First-principles data

Compound  System  Method  Remark  Segregation energy from the film's middle (negative if favorable) [eV per Y]
freestanding Hf₀.₅Zr₀.₅O₂ membrane with (101) faces and 6 cation layers, derived from the tetragonal P42/nmc polymorph  indexed on a 3.6 × 3.6 × 5.2 Å cell, Hf and Zr in alternate planes, 1×2 cell, bare, doped with 2 Y for Hf and 1 O vacancy per 90 Å² cell, dopants in the outermost cation layer at the face with the lower vacuum level before doping  PBEsol on r²SCAN+rVV10 geometries  the same calculation in r2SCAN+rVV10 missed its lab check; the doped film is only metastable  -0.738
a free-standing (001) film of 6 cation layers cut from polar orthorhombic (Pca21) ZrO2  polar axis c, 1×2 cell, with 2 × (OH⁻ added on the positive face and H⁺ added on the negative face), doped with 1 Y for Zr and 1 interstitial H per 53 Å² cell, dopants in the outermost cation layer at the polarization's negative face  r²SCAN+rVV10  this method missed its lab check  -1.390